DFT results

Ga1 Li1 O2(110) in I-42d, No. 122, thickness t = 9.5 Å by vdW-DF3-opt2 → IP 6.49 eV
CsLiCl2 in P4/nmm, (100) surface, 12.1 Å film by HISS → IP 7.63 eV
Ac1 Cl1 O1(100) in P4/nmm, No. 129, thickness t = 4.2 Å by GGA-PBEsol → IP 6.46 eV
Ge1 Te1 in P212121, No. 19, two-dimensional (2D) nanosheet, 1 monolayer by r2SCAN+rVV10 → IP 4.91 eV
Ba1 Be1 H1 P1(11-20) in P3m1, No. 156, thickness t = 13.9 Å by r²SCAN → IP 3.75 eV
Cd1 Cu2 In2 Se5(010) in Cm, No. 8, thickness t = 6.2 Å by HSE → IP 4.95 eV
Cl1 Tl1(001) in Fm-3m, No. 225, thickness t = 15.8 Å by GGA-PBEsol → IP 5.25 eV
Zr4SnSe10, sheet by r²SCAN → IP 6.11 eV